Within DFT-PBEsol, Hf3Zr6N (Cmc2_1, #36) is found to have a lowest zone-centre optic mode frequency (negative when imaginary) of 60.52 cm^-1.

Within DFT-r2SCAN, Fe4CoNi15 (P4/mmm, #123) is found to have an a of 3.504 angstrom and a c-axis length of 17.58 angstrom.

Within DFT-r2SCAN, InPS2Se2 (C2) is found to have an a of 8.308 angstrom, a lattice parameter b of 9.282 angstrom, a c-axis length of 5.811 angstrom, a density of 3.781 g/cm³, a mean nearest-neighbour (NN) spacing of 2.180 angstrom and an avg. distance from P to its 4 NNs of 2.128 angstrom.

Sn2MnTe4 (C2/m, #12) was studied in DFT-PBEsol, where its DOS within ~0.2 eV of E_F equals 0.415 states/eV per atom, its degree of spin polarisation around E_F equals 25.27 % and its highest spin moment of any atom equals 3.638 μB.